DFT results

Calculations on Mn7Cr (space group I4/mmm) with r2SCAN+rVV10 (remark: doubtful) yield a magnetic moment of 2.9 μB per atom. Calculations on MnFe4Pd2Ni (space group P4/mmm) with DFT (r2SCAN) yield a V/N of 13 Å³ per atom. With DFT (r2SCAN), we obtain for MnAl6 (space group Cmcm) (-2.4% uniaxial strain along [010]) a longest Mn–neighbour distance in the first coordination sphere of 2.599 angstrom and a ⟨ε⊥⟩ of 0.613 %. Calculations on VGe (space group P2_13) with DFT (PBEsol) yield a V/N of 14 Å³ per atom. With hybrid DFT (HSE06), we obtain for BaAl2Fe2O7 (space group P6_3/m) (under 4.5 GPa pressure) an average electron effective mass of 3.02 m₀. With DFT (PBEsol), we obtain for Na3CaYSe4 (space group P-43m) a harmonic mean of the directional hole effective masses of 1.136 m₀, a Hill-averaged shear modulus GH of 9.34 GPa, a modulus of elasticity (Hill average) of 25.77 GPa, an elastic stiffness coefficient c11 of 48.78 GPa and an elastic stiffness coefficient c12 of 29.27 GPa. With SOGGA, we obtain for Mn3Ni5 (space group Cmmm) (-1% uniaxial strain along [010]) a calculated VBM–CBM gap of 0.0 eV. With AM05, we obtain for HfWMn4 (space group F-43m) (ε_[111] = +4.5%, uniaxial) (remark: doubtful: the average over energy may be far from the value at the Fermi level itself, and can even change the other way) a density of states within about 0.2 eV of the Fermi energy of 1.637 states/eV per atom. With optPBE-vdW, we obtain for CaCoNiGe2 (space group I-4m2) a magnetic moment of 0.2 μB per atom. With PET-MAD-S 1.6 (machine-learned potential), we obtain for PbSnSTe (space group P4/mmm) a V/N of 30 Å³ per atom. Calculations on CdHfF6 (space group P4/mmm) with DFT (r2SCAN) yield a formation energy of -3.2 eV per atom. With DFT (PBEsol), we obtain for SrAgTeF (space group P4/nmm) an elastic stiffness coefficient c33 of 59.97 GPa, an elastic stiffness coefficient c44 of 27.42 GPa, a Poisson's ratio from the Hill-averaged bulk and shear moduli of 0.310, a longitudinal sound velocity vl (polycrystalline) of 3.607 km/s, a S-wave velocity of the polycrystalline material of 1.893 km/s and a Debye temperature (elastic) of 225.4 K. With DFT (PBEsol), we obtain for SrGe2Te3 (space group P-3m1) an average electron effective mass of 0.16 m₀. Calculations on Sr2Y4Au4ZnAgIn6 (space group Imm2) with DFT (PBEsol) yield a V/N of 23 Å³ per atom. Calculations on normal spinel magnesium aluminium oxide (ε_[111] = +0.75%, uniaxial) with DFT (PBEsol) yield a reflectance at 589 nm of 7.977 %, a n at 589 nm of 1.787, an Im(ñ) at 589 nm of 0.000, a n at 193 nm of 2.035 and an Im(ñ) at 193 nm of 0.212. In the lab, unstrained MgAl2O4 (spinel, Fd-3m) shows a refractive index of 1.72 (visible light). Calculations on Nb3Mo3SnGe (space group R3) with PET-OMAD-S (machine-learned potential) yield a bulk modulus B0 of 189 GPa. Calculations on C12H12N2O2 (space group P-1) (under 3 GPa pressure) with r2SCAN+D3(BJ) yield a V/N of 8 Å³ per atom. Calculations on Ca2MgPt4Ge3 (space group P-4m2) (-3% biaxial strain in the (110) plane) with DFT (PBEsol) yield a V/N of 19 Å³ per atom. Calculations on Sr3NiAs2O9 (space group P-3m1) with HSE03 yield a magnetic moment of 0.1 μB per atom. With rVV10, we obtain for bismuth diselenide (BiSe2) (space group P-1) (under 3 GPa pressure) a V/N of 28 Å³ per atom. With DFT (PBEsol), we obtain for MnRu2As (space group P4/mmm) (moments aligned in the same direction) a cell length a of 4.162 angstrom, a cell length c of 3.069 angstrom, a density ρ of 10.37 g/cc and an average nearest-neighbour interatomic distance of 2.585 angstrom. Calculations on In2CuCrS4 (space group Amm2) with DFT (PBEsol) yield a calculated VBM–CBM gap of 0.0 eV. Calculations on Ru6Pd5Ni (space group Immm) with mBEEF (remark: doubtful: it includes the strain energy of another functional's geometry) yield a formation energy of 0.3 eV per atom. With AM05, we obtain for Ru2Si3 (space group P-3m1) a formation energy of -0.5 eV per atom.